1. α-PbO2-structured TiO2 with 1 Ti replaced by Al and 1 O replaced by Cl in a cell of 8 formula units, relaxed to zero stress, lowest-energy configuration sampled, SG P1: r2SCAN+rVV10 (remark: not checked against measurements; the α-PbO2-type cell's phonons weren't tested) length of the shortest cell axis 4.599 Å, intermediate unit-cell dimension 4.917 Å, maximum lattice parameter 5.570 Å, V per formula unit 31.42 Å3, largest atomic shift from an ideal position 0.37 Å
2. anatase polymorph of TiO2 with substitution of 1 Ti by Sc and 1 O by F in every 8 formula units, lowest arrangement found, stress-free, space group Cmm2: r2SCAN+rVV10 (remark: not checked against measurements) length of the shortest cell axis 3.793 Å, intermediate unit-cell dimension 3.808 Å, maximum lattice parameter 9.690 Å, V per formula unit 34.99 Å3, largest atomic shift from an ideal position 0.34 Å
3. 4-layer hexagonal (4H) form of DyAlO3, fully optimized at 0 GPa, P31c space group: r2SCAN+rVV10 (remark: not checked against measurements; the 4H hexagonal cell's phonons weren't tested) length of the shortest cell axis 5.258 Å, intermediate unit-cell dimension 5.258 Å, maximum lattice parameter 8.945 Å, V per formula unit 53.54 Å3, largest atomic shift from an ideal position 0.67 Å
4. α-PbO2-type TiO2 with 1 Ta for Ti and 1 N for O in 16 formula units, lowest arrangement found, stress-free, space group P1: r2SCAN+rVV10 (remark: not checked against measurements; the α-PbO2-type cell's phonons weren't tested) length of the shortest cell axis 4.550 Å, intermediate unit-cell dimension 4.901 Å, maximum lattice parameter 5.515 Å, V per formula unit 30.74 Å3, largest atomic shift from an ideal position 0.08 Å